Simulation summary

Q: What does r²SCAN give for a substitutional Fe impurity at the Co site (next to 6 Si and 2 Zr) in Ni2Co2Zr3Si5 (Pmm2, #25) (1 out of 4)?
A: The ΔE_sub is 0.7 eV.

Q: What does PBE give for In substituting for Ge in a sheet of Al2PbGeI2 (1 in 4) (remark: doubtful)?
A: The ΔE_sub is 0.1 eV.

Q: What does LDA give for Cd substituting for Al in GaAlSb2 (R3m) (1 in 7) (remark: doubtful: it includes the strain energy of another functional's geometry)?
A: The ΔE_sub is 1.0 eV.

Task: estimate the r²SCAN result for a substitutional Sb impurity at the Ta site in WTaS3Te (P3m1, #156) (1 out of 4) (remark: doubtful: it includes the strain energy of another functional's geometry).
Answer: ΔE_sub 4.5 eV

Task: estimate the PBE result for a substitutional As impurity at the N site (site 2 of 7) in AlGaIn5N7 (Cm, #8) (1 out of 21).
Answer: ΔE_sub 1.3 eV

Task: estimate the PBE result for a substitutional Ga impurity at the Ge site (site 4 of 8) in Ge4Si3 (Cm, #8) (1 out of 24).
Answer: ΔE_sub 0.4 eV

Q: What does PBE give for a substitutional As impurity at the S site in a sheet of stannic sulfide (SnS2) (1 out of 24) (remark: doubtful)?
A: The ΔE_sub is 2.1 eV.

Task: estimate the LDA result for a substitutional S impurity at the N site in silver(I) nitrite (AgNO2) (Imm2, #44) (1 out of 8) (remark: doubtful: it includes the strain energy of another functional's geometry).
Answer: ΔE_sub -0.8 eV

Task: estimate the r²SCAN result for a substitutional Sc impurity at the Zr site in Ta2ZrC3 (P-3m1, #164) (1 out of 4).
Answer: ΔE_sub -0.1 eV

Task: estimate the MACE-MPA-0 (machine-learned potential) result for Mg substituting for Sn (site 5 of 6) in Sn6Ge3Si5 (P1) (1 in 12).
Answer: ΔE_sub 0.5 eV

Q: What does r²SCAN give for a substitutional Br impurity at the Te site in a sheet of MoSTe (1 out of 12) (remark: doubtful: it includes the strain energy of another functional's geometry)?
A: The ΔE_sub is 0.6 eV.

Q: What does MS2 give for O substituting for N (site 3 of 4) in GeSi2N4 (R3m) (1 in 16) (remark: doubtful: it includes the strain energy of another functional's geometry)?
A: The ΔE_sub is -0.1 eV.

Task: estimate the r²SCAN result for a substitutional Cd impurity at the Al site (site 2 of 2) in Al2Ga3InN6 (P3m1, #156) (1 out of 6) (remark: doubtful: it includes the strain energy of another functional's geometry).
Answer: ΔE_sub 5.4 eV

Task: estimate the r²SCAN result for a substitutional Bi impurity at the Te site (next to 3 In and 3 Sb) in a sheet of InSbTe3 (1 out of 12) (remark: doubtful: it includes the strain energy of another functional's geometry).
Answer: ΔE_sub 1.1 eV

Task: estimate the r²SCAN result for a substitutional Ir impurity at the Ru site in löllingite-type ruthenium diarsenide (1 out of 8) (remark: doubtful: it includes the strain energy of another functional's geometry).
Answer: ΔE_sub 0.1 eV

Q: What does r2SCAN+rVV10 give for a substitutional O impurity at the N site in AlBNP (P-6m2, #187) (1 out of 12) (remark: doubtful: it includes the strain energy of another functional's geometry)?
A: The ΔE_sub is -3.3 eV.